Computed values

monoclinic TlGeTe$_2$ in P2$_1$/c, temperature: 300 by Boltzmann equation in r2SCAN+rVV10 -> ⟨Γ/ω⟩ (phonon BTE, r2SCAN, 300 K) 5.64 %, fraction of the phonon thermal conductivity carried by interband tunneling at 300 K (r2SCAN BTE) 46.00 %
cubic beryllium tungstate (BeWO$_4$) in F$\bar{4}$3m, temperature: 300, grain: 20 by Boltzmann equation in r2SCAN -> ⟨Γ/ω⟩ (phonon BTE, r2SCAN, 300 K) 58.11 %
monoclinic K$_4$Ag$_2$InAlAs$_4$ in C2/m, temperature: 300 by Boltzmann equation in r2SCAN -> ⟨Γ/ω⟩ (phonon BTE, r2SCAN, 300 K) 10.70 %
cubic lanthanum gallium garnet (La$_3$Ga$_5$O$_{12}$) in Ia$\bar{3}$d, temperature: 300 by Boltzmann equation in r2SCAN -> ⟨Γ/ω⟩ (phonon BTE, r2SCAN, 300 K) 1.90 %